Relaxed structures from a DFT study of SiHCl2 adsorbed on Ni/Si-terminated NiSi(111) precovered with 6.9 Cl per nm²

They can include metastable forms and reference structures, such as a clean host or a free molecule. Learned potentials proposed many of the starting structures, and made any amorphous part.

A slab (Cl10HNi42Si49), relaxed in rev-vdW-DF2 with the first 51 atoms held:
102
Lattice="12.2077 0 0 -3.6401 9.4845 0 0 0 25" pbc="T T F"
Si 10.925 0.632 6
Si 5.643 3.794 6
Si 0.36 6.955 6
Ni 10.224 2.833 6.214
Ni 4.942 5.995 6.214
Ni -0.341 9.156 6.214
Si 5.426 0.475 6.349
Si 0.144 3.637 6.349
Si 7.069 6.798 6.349
Si 1.746 1.488 6.425
Si 8.671 4.65 6.425
Si 3.389 7.811 6.425
Ni 3.874 2.291 6.56
Ni -1.409 5.453 6.56
Ni 5.516 8.614 6.56
Si 8.455 1.331 6.774
Si 3.172 4.492 6.774
Si -2.11 7.654 6.774
Ni 6.365 2.25 7.511
Ni 1.083 5.412 7.511
Ni 8.008 8.573 7.511
Ni -0.119 1.743 7.78
Ni 6.806 4.905 7.78
Ni 1.523 8.066 7.78
Si 9.998 2.662 8.517
Si 4.716 5.824 8.517
Si -0.567 8.985 8.517
Ni 2.372 1.702 8.731
Ni 9.297 4.863 8.731
Ni 4.015 8.025 8.731
Si 6.102 0.357 8.942
Si 4.499 2.505 8.866
Si 0.82 3.518 8.942
Si -0.783 5.667 8.866
Si 7.745 6.68 8.942
Si 6.142 8.828 8.866
Ni 8.229 1.16 9.077
Ni 2.947 4.321 9.077
Ni -2.336 7.483 9.077
Si 0.603 0.2 9.291
Si 7.528 3.361 9.291
Si 2.246 6.522 9.291
Ni 10.721 1.119 10.028
Ni 5.438 4.28 10.028
Ni 0.156 7.441 10.028
Ni 4.236 0.612 10.296
Ni -1.046 3.773 10.296
Ni 5.879 6.934 10.296
Si 2.147 1.531 11.033
Si 9.072 4.692 11.033
Si 3.789 7.854 11.033
Ni 6.734 0.608 11.205
Ni 8.363 6.919 11.206
Ni 1.425 3.746 11.279
Si 8.867 1.392 11.418
Si 5.152 2.402 11.405
Si 3.566 4.55 11.415
Si -0.134 5.56 11.399
Si -1.713 7.689 11.415
Si 6.806 8.714 11.442
Ni 0.395 0.01 11.54
Ni 7.315 3.203 11.562
Ni 2.028 6.374 11.599
Si 1.354 8.576 11.746
Si -0.352 2.225 11.799
Si 6.615 5.41 11.761
Ni -0.838 9.414 12.73
Ni 9.686 3.105 12.788
Ni -2.007 5.777 12.835
Ni 4.413 6.278 12.752
Ni 3.293 2.616 12.871
Ni 4.96 8.963 12.85
Si 6.593 0.339 13.541
Ni 5.75 2.51 13.567
Si 1.252 3.411 13.628
Ni 0.449 5.581 13.57
Si 8.215 6.698 13.555
Ni 7.44 8.886 13.643
Si 0.946 0.263 13.913
Ni 6.411 5.09 13.903
Ni 1.199 8.16 13.883
Ni -0.57 1.941 14.035
Si 7.795 3.26 13.988
Si 2.519 6.212 14.017
Si -0.972 7.391 14.083
Si 4.244 0.943 14.249
Si 9.509 1.12 14.189
Si 4.25 4.273 14.174
Si 5.847 7.336 14.269
Si -1.171 4.174 14.352
H 1.435 0.469 15.524
Cl 7.476 4.333 15.882
Cl 2.265 7.352 15.877
Si 0.2 1.467 16.066
Cl -1.463 7.553 16.118
Cl 8.745 1.214 16.161
Cl 4.095 0.947 16.316
Cl 4.041 4.34 16.262
Cl 5.638 7.386 16.327
Cl -1.551 4.357 16.385
Cl 1.324 2.806 17.151
Cl 11.698 0.13 17.459

A slab (Cl10HNi42Si49), relaxed in rev-vdW-DF2 with the first 51 atoms held:
102
Lattice="12.2077 0 0 -3.6401 9.4845 0 0 0 25" pbc="T T F"
Si 10.925 0.632 6
Si 5.643 3.794 6
Si 0.36 6.955 6
Ni 10.224 2.833 6.214
Ni 4.942 5.995 6.214
Ni -0.341 9.156 6.214
Si 5.426 0.475 6.349
Si 0.144 3.637 6.349
Si 7.069 6.798 6.349
Si 1.746 1.488 6.425
Si 8.671 4.65 6.425
Si 3.389 7.811 6.425
Ni 3.874 2.291 6.56
Ni -1.409 5.453 6.56
Ni 5.516 8.614 6.56
Si 8.455 1.331 6.774
Si 3.172 4.492 6.774
Si -2.11 7.654 6.774
Ni 6.365 2.25 7.511
Ni 1.083 5.412 7.511
Ni 8.008 8.573 7.511
Ni -0.119 1.743 7.78
Ni 6.806 4.905 7.78
Ni 1.523 8.066 7.78
Si 9.998 2.662 8.517
Si 4.716 5.824 8.517
Si -0.567 8.985 8.517
Ni 2.372 1.702 8.731
Ni 9.297 4.863 8.731
Ni 4.015 8.025 8.731
Si 6.102 0.357 8.942
Si 4.499 2.505 8.866
Si 0.82 3.518 8.942
Si -0.783 5.667 8.866
Si 7.745 6.68 8.942
Si 6.142 8.828 8.866
Ni 8.229 1.16 9.077
Ni 2.947 4.321 9.077
Ni -2.336 7.483 9.077
Si 0.603 0.2 9.291
Si 7.528 3.361 9.291
Si 2.246 6.522 9.291
Ni 10.721 1.119 10.028
Ni 5.438 4.28 10.028
Ni 0.156 7.441 10.028
Ni 4.236 0.612 10.296
Ni -1.046 3.773 10.296
Ni 5.879 6.934 10.296
Si 2.147 1.531 11.033
Si 9.072 4.692 11.033
Si 3.789 7.854 11.033
Ni 1.44 3.751 11.191
Ni 8.383 6.934 11.201
Ni 6.689 0.573 11.303
Si 8.836 1.38 11.413
Si 5.156 2.393 11.389
Si 3.573 4.526 11.418
Si -0.122 5.553 11.442
Si -1.687 7.72 11.432
Si 6.792 8.727 11.4
Ni 2.031 6.311 11.524
Ni 0.39 0.044 11.56
Ni 7.315 3.215 11.593
Si 6.643 5.417 11.739
Si -0.307 2.248 11.759
Si 1.271 8.53 11.873
Ni 4.464 6.272 12.698
Ni 3.285 2.616 12.817
Ni 9.694 3.109 12.75
Ni -1.971 5.798 12.838
Ni -0.862 9.436 12.795
Ni 4.937 8.947 12.862
Si 1.283 3.519 13.542
Si 8.234 6.666 13.534
Ni 5.746 2.433 13.551
Ni 0.513 5.72 13.63
Ni 7.394 8.834 13.56
Si 6.544 0.245 13.689
Si 2.556 6.704 13.785
Ni -0.509 1.91 13.895
Ni 6.499 5.013 13.878
Si 0.878 0.075 13.988
Si 7.808 3.065 14.019
Si 4.33 4.272 14.002
Si 9.537 1.101 14.175
Si -1.056 7.428 14.217
Ni 1.065 8.283 14.21
Si -1.077 4.166 14.261
Si 5.881 7.279 14.255
Si 4.137 1.046 14.375
Cl 0.588 1.141 15.882
Cl 7.524 4.188 15.883
Cl 3.692 4.72 15.944
Cl -1.995 7.407 16.133
Cl 9.288 1.175 16.255
Cl 3.804 1.635 16.335
Cl -1.297 4.17 16.313
Cl 5.768 7.309 16.315
Si 1.18 8.117 16.524
Cl 2.925 9.072 17.148
Cl 1.267 6.206 17.346
H 0.093 8.722 17.319

A slab (Cl10HNi42Si49), relaxed in rev-vdW-DF2 with the first 51 atoms held:
102
Lattice="12.2077 0 0 -3.6401 9.4845 0 0 0 25" pbc="T T F"
Si 10.925 0.632 6
Si 5.643 3.794 6
Si 0.36 6.955 6
Ni 10.224 2.833 6.214
Ni 4.942 5.995 6.214
Ni -0.341 9.156 6.214
Si 5.426 0.475 6.349
Si 0.144 3.637 6.349
Si 7.069 6.798 6.349
Si 1.746 1.488 6.425
Si 8.671 4.65 6.425
Si 3.389 7.811 6.425
Ni 3.874 2.291 6.56
Ni -1.409 5.453 6.56
Ni 5.516 8.614 6.56
Si 8.455 1.331 6.774
Si 3.172 4.492 6.774
Si -2.11 7.654 6.774
Ni 6.365 2.25 7.511
Ni 1.083 5.412 7.511
Ni 8.008 8.573 7.511
Ni -0.119 1.743 7.78
Ni 6.806 4.905 7.78
Ni 1.523 8.066 7.78
Si 9.998 2.662 8.517
Si 4.716 5.824 8.517
Si -0.567 8.985 8.517
Ni 2.372 1.702 8.731
Ni 9.297 4.863 8.731
Ni 4.015 8.025 8.731
Si 6.102 0.357 8.942
Si 4.499 2.505 8.866
Si 0.82 3.518 8.942
Si -0.783 5.667 8.866
Si 7.745 6.68 8.942
Si 6.142 8.828 8.866
Ni 8.229 1.16 9.077
Ni 2.947 4.321 9.077
Ni -2.336 7.483 9.077
Si 0.603 0.2 9.291
Si 7.528 3.361 9.291
Si 2.246 6.522 9.291
Ni 10.721 1.119 10.028
Ni 5.438 4.28 10.028
Ni 0.156 7.441 10.028
Ni 4.236 0.612 10.296
Ni -1.046 3.773 10.296
Ni 5.879 6.934 10.296
Si 2.147 1.531 11.033
Si 9.072 4.692 11.033
Si 3.789 7.854 11.033
Ni 6.714 0.597 11.245
Ni 1.438 3.761 11.221
Ni 8.362 6.928 11.217
Si 8.845 1.393 11.405
Si 5.145 2.401 11.411
Si 3.566 4.55 11.404
Si -0.135 5.565 11.4
Si -1.714 7.719 11.404
Si 6.782 8.729 11.402
Ni 0.381 0.063 11.584
Ni 7.308 3.225 11.602
Ni 2.023 6.384 11.579
Si -0.327 2.249 11.76
Si 6.602 5.411 11.761
Si 1.303 8.573 11.802
Ni 9.711 3.109 12.736
Ni 4.426 6.266 12.744
Ni -0.851 9.436 12.748
Ni 3.28 2.622 12.849
Ni -1.996 5.79 12.834
Ni 4.917 8.957 12.856
Si 6.546 0.344 13.597
Ni 5.714 2.492 13.581
Si 1.306 3.542 13.564
Ni 0.437 5.69 13.572
Si 8.229 6.693 13.556
Ni 7.358 8.835 13.565
Ni -0.462 1.872 13.9
Ni 6.477 5.022 13.904
Si 7.811 3.034 14.005
Si 2.53 6.251 13.978
Ni 1.155 8.196 13.97
Si -2.756 9.398 13.967
Si 4.261 4.271 14.136
Si 9.522 1.121 14.172
Si -1.062 7.432 14.168
Si -1.075 4.126 14.254
Si 5.842 7.282 14.259
Si 4.136 0.995 14.371
Cl 0.692 1.052 15.826
Cl 7.655 4.256 15.826
Cl 2.313 7.307 15.886
Cl 3.94 4.254 16.217
Cl -1.55 7.429 16.23
Cl 9.351 1.134 16.265
Cl -1.159 4.153 16.327
Cl 5.699 7.29 16.326
Si 4.24 0.798 16.803
Cl 6.162 1.41 17.249
H 0.525 8.859 17.193
Cl 2.95 1.748 18.105

A slab (Cl10HNi42Si49), relaxed in rev-vdW-DF2 with the first 51 atoms held:
102
Lattice="12.2077 0 0 -3.6401 9.4845 0 0 0 25" pbc="T T F"
Si 10.925 0.632 6
Si 5.643 3.794 6
Si 0.36 6.955 6
Ni 10.224 2.833 6.214
Ni 4.942 5.995 6.214
Ni -0.341 9.156 6.214
Si 5.426 0.475 6.349
Si 0.144 3.637 6.349
Si 7.069 6.798 6.349
Si 1.746 1.488 6.425
Si 8.671 4.65 6.425
Si 3.389 7.811 6.425
Ni 3.874 2.291 6.56
Ni -1.409 5.453 6.56
Ni 5.516 8.614 6.56
Si 8.455 1.331 6.774
Si 3.172 4.492 6.774
Si -2.11 7.654 6.774
Ni 6.365 2.25 7.511
Ni 1.083 5.412 7.511
Ni 8.008 8.573 7.511
Ni -0.119 1.743 7.78
Ni 6.806 4.905 7.78
Ni 1.523 8.066 7.78
Si 9.998 2.662 8.517
Si 4.716 5.824 8.517
Si -0.567 8.985 8.517
Ni 2.372 1.702 8.731
Ni 9.297 4.863 8.731
Ni 4.015 8.025 8.731
Si 6.102 0.357 8.942
Si 4.499 2.505 8.866
Si 0.82 3.518 8.942
Si -0.783 5.667 8.866
Si 7.745 6.68 8.942
Si 6.142 8.828 8.866
Ni 8.229 1.16 9.077
Ni 2.947 4.321 9.077
Ni -2.336 7.483 9.077
Si 0.603 0.2 9.291
Si 7.528 3.361 9.291
Si 2.246 6.522 9.291
Ni 10.721 1.119 10.028
Ni 5.438 4.28 10.028
Ni 0.156 7.441 10.028
Ni 4.236 0.612 10.296
Ni -1.046 3.773 10.296
Ni 5.879 6.934 10.296
Si 2.147 1.531 11.033
Si 9.072 4.692 11.033
Si 3.789 7.854 11.033
Ni 6.723 0.599 11.224
Ni 1.441 3.771 11.197
Ni 8.359 6.92 11.237
Si 8.853 1.385 11.414
Si 5.157 2.402 11.393
Si 3.574 4.56 11.416
Si -0.136 5.562 11.415
Si -1.718 7.715 11.408
Si 6.79 8.72 11.426
Ni 0.381 0.06 11.598
Ni 7.312 3.214 11.564
Ni 2.031 6.366 11.558
Si -0.312 2.255 11.758
Si 6.591 5.409 11.8
Si 1.328 8.567 11.767
Ni -0.867 9.436 12.741
Ni 3.29 2.622 12.81
Ni 9.705 3.109 12.759
Ni 4.411 6.269 12.798
Ni -2.001 5.796 12.86
Ni 4.928 8.94 12.865
Si 1.293 3.529 13.524
Si 6.572 0.347 13.563
Ni 5.748 2.519 13.564
Ni 0.469 5.691 13.584
Si 8.184 6.662 13.58
Ni 7.364 8.816 13.608
Ni -0.463 1.878 13.899
Ni 1.138 8.235 13.914
Si 7.816 3.187 13.975
Ni 6.415 5.059 13.974
Si 2.529 6.416 14.001
Si -2.755 9.414 14.002
Si 9.556 1.115 14.125
Si 4.241 4.245 14.119
Si -1.041 7.435 14.173
Si 4.199 0.999 14.255
Si -1.072 4.142 14.263
Si 5.788 7.31 14.403
Cl 0.772 1.189 15.806
Cl 7.578 4.241 15.89
Cl 2.393 7.402 15.95
Cl 3.528 4.223 16.098
Cl 9.108 1.226 16.189
Cl 4.128 0.994 16.329
Cl -1.217 4.154 16.33
Cl -1.316 7.484 16.256
Si 5.769 7.48 16.848
Cl 7.684 8.129 17.272
H 4.769 8.425 17.389
Cl 5.557 5.798 18.024

A slab (Cl8Ni42Si48), relaxed in rev-vdW-DF2 with the first 51 atoms held:
98
Lattice="12.2077 0 0 -3.6401 9.4845 0 0 0 25" pbc="T T F"
Si 10.925 0.632 6
Si 5.643 3.794 6
Si 0.36 6.955 6
Ni 10.224 2.833 6.214
Ni 4.942 5.995 6.214
Ni -0.341 9.156 6.214
Si 5.426 0.475 6.349
Si 0.144 3.637 6.349
Si 7.069 6.798 6.349
Si 1.746 1.488 6.425
Si 8.671 4.65 6.425
Si 3.389 7.811 6.425
Ni 3.874 2.291 6.56
Ni -1.409 5.453 6.56
Ni 5.516 8.614 6.56
Si 8.455 1.331 6.774
Si 3.172 4.492 6.774
Si -2.11 7.654 6.774
Ni 6.365 2.25 7.511
Ni 1.083 5.412 7.511
Ni 8.008 8.573 7.511
Ni -0.119 1.743 7.78
Ni 6.806 4.905 7.78
Ni 1.523 8.066 7.78
Si 9.998 2.662 8.517
Si 4.716 5.824 8.517
Si -0.567 8.985 8.517
Ni 2.372 1.702 8.731
Ni 9.297 4.863 8.731
Ni 4.015 8.025 8.731
Si 6.102 0.357 8.942
Si 4.499 2.505 8.866
Si 0.82 3.518 8.942
Si -0.783 5.667 8.866
Si 7.745 6.68 8.942
Si 6.142 8.828 8.866
Ni 8.229 1.16 9.077
Ni 2.947 4.321 9.077
Ni -2.336 7.483 9.077
Si 0.603 0.2 9.291
Si 7.528 3.361 9.291
Si 2.246 6.522 9.291
Ni 10.721 1.119 10.028
Ni 5.438 4.28 10.028
Ni 0.156 7.441 10.028
Ni 4.236 0.612 10.296
Ni -1.046 3.773 10.296
Ni 5.879 6.934 10.296
Si 2.147 1.531 11.033
Si 9.072 4.692 11.033
Si 3.789 7.854 11.033
Ni 6.724 0.607 11.229
Ni 8.366 6.907 11.186
Ni 1.421 3.751 11.271
Si 8.86 1.379 11.418
Si 5.153 2.406 11.399
Si 3.566 4.554 11.417
Si -0.125 5.56 11.398
Si -1.709 7.69 11.418
Ni 0.394 0.001 11.538
Si 6.803 8.717 11.457
Ni 7.314 3.213 11.584
Ni 2.037 6.371 11.572
Si -0.33 2.212 11.777
Si 6.609 5.411 11.764
Si 1.341 8.569 11.764
Ni -0.843 9.416 12.725
Ni 3.299 2.63 12.83
Ni 9.693 3.11 12.752
Ni -1.997 5.788 12.833
Ni 4.415 6.27 12.783
Ni 4.936 8.95 12.863
Si 8.213 6.694 13.533
Si 6.572 0.341 13.57
Ni 5.73 2.493 13.58
Si 1.272 3.408 13.636
Ni 0.487 5.629 13.558
Ni 7.424 8.882 13.64
Si 0.905 0.289 13.872
Ni -0.561 1.936 13.95
Ni 6.445 5.046 13.906
Ni 1.159 8.218 13.921
Si 7.801 3.135 13.997
Si 2.531 6.344 14.014
Si -0.996 7.413 14.096
Si 9.506 1.097 14.2
Si 4.266 4.261 14.152
Si 4.162 0.985 14.273
Si -1.097 4.177 14.267
Si 5.865 7.316 14.28
Cl 7.592 4.29 15.857
Cl 2.257 7.436 15.911
Cl -1.608 7.541 16.105
Cl 3.821 4.335 16.21
Cl 3.815 1.012 16.314
Cl 9.052 1.169 16.261
Cl -1.219 4.135 16.338
Cl 5.699 7.318 16.345
